First-principles data

The band of the symmetric N-H stretch of hydrogen-bonded NH2 bonded to Si (the higher in wavenumber of 2 such; 2 modes per cell) at the reacting site after the step N-MoF5* + N2H4 → N-MoF4(NHNH2)* + HF (earlier: MoF6 binds at N-H and loses F as HF; one surface proton had also moved) on β-phase Si3N4 (0001) surface with areal densities of 6.0 NH2/nm² and 6.0 NH/nm² (cell area 1.5 nm²) was studied in r2SCAN+rVV10 (remark: the product may have lower forms), where its H-bond length, H to F or N equals 2.24 Å.